Ba4Cu4Co2O4Se3S (Amm2) by DFT (PBEsol) -> net magnetic moment 0.22 μB/atom
Sc2MnC2 (C2/m) by DFT (PBEsol) -> formation energy -0.48 eV/atom
Cs2Al2P2S (C2/m), (010) face, 4.0 Å film by WC (remark: doubtful: it includes the strain energy of another functional's geometry) -> surface energy 0.42 J/m2
BaPdP (P2_13), point defect C(i)^{0}, 24-atom cell by AM05 -> density of states within about 0.4 eV of the Fermi level 0.440 states/eV per atom
HfNb3WC5 (R3m), Ti substituting for W, 1 in 4 by DFT (r2SCAN) -> density of states within about 0.4 eV of the Fermi level 0.295 states/eV per atom
Ni5As (C2/m), (110) face, 8.1 Å film by DFT-LDA -> work function 5.12 eV
Fe11Si (Cmmm), (010) face, 11.8 Å film by DFT (r2SCAN) -> work function 4.87 eV
TiMo2 (P-3m1), (0001) surface, 8.3 Å film by PET-MAD-S 1.6 (machine-learned potential) -> surface energy 3.53 J/m2
Li2TeI6 (R-3), free-standing 2D crystal, 1 layer by r2SCAN+rVV10+SOC -> hole mass (harmonic mean over directions) 1.424 m_e
TlInF3 (C2/m), (110) face, 8.4 Å film by DFT (r2SCAN) -> electron affinity 3.07 eV
D019 Ti3In (P63/mmc), Na substituting for Ti, 5.56% Na by r2SCAN+rVV10 -> density of states within about 0.4 eV of the Fermi level 1.144 states/eV per atom
InAl2As2Sb (I-4m2), point defect Ge(As), 1 in 10 by DFT (PBEsol) (remark: doubtful) -> substitution energy 1.27 eV
ScBi2SbSe6, point defect As(Se) (site 2 of 6) in a sheet, 1 in 24 by hybrid DFT (HSE06) -> calculated widest gap near the Fermi level 1.192 eV, calculated gap between filled and empty levels 0.000 eV
FeCoPI (Pmm2), free-standing 2D crystal, 2 layers by DFT (PBEsol) -> density of states within about 0.2 eV of the Fermi level 0.634 states/eV per atom
Mg3BN3 (P4/mmm), point defect Fe(B), 1 in 8 by DFT (r2SCAN) -> lattice constant a 3.086 Å, lattice constant c 7.882 Å, mean distance from the doped site to its 2 nearest neighbours 1.772 Å, change in volume per atom 0.598 %
MoSn2O6 (P4_2/mnm), (001) face, 4.9 Å film by DFT (PBEsol) (remark: doubtful) -> surface energy 1.29 J/m2
LaSc3As4Te4 (Pm) by vdW-DF3-opt2 (remark: doubtful: it includes the strain energy of another functional's geometry) -> energy of mixing from ScAsTe and LaAsTe in the Pnma structure 25.82 meV/atom
rhombohedral Sb, point defect Zr(Sb), 1 in 54 by rev-vdW-DF2 -> density of states within about 0.4 eV of the Fermi level 0.302 states/eV per atom
Na2ScAgCl6 (R3), point defect Cl(i)^{0}, 30-atom cell by DFT (PBEsol) -> net spin moment of the cell 1 μB, largest spin moment on one atom 0.232 μB
BaSb (P-62m), point defect V(Ba)^{0} (site 2 of 2), 36-atom cell by hybrid DFT (HSE06) (remark: doubtful) -> net spin moment of the cell 2 μB
Tl3SeF (P2_1/m), (010) face, 4.2 Å film by DFT (PBEsol) -> ionization energy 4.27 eV
TiHfCN (P4/mmm) by DFT (r2SCAN) -> lattice constant a 3.127 Å, lattice constant c 4.481 Å, density 9.563 g/cm³, mean distance to the nearest neighbour 2.211 Å, shortest distance between two atoms 2.211 Å
Rh4AlGa3Ge2 (Cm) by DFT (r2SCAN) -> volume 15.5 Å³/atom
Sn2Si2CGe3 (Cmm2), point defect V(Si)^{0} (next to 1 C), 32-atom cell, from the pure elements by DFT (PBEsol) -> formation energy 2.64 eV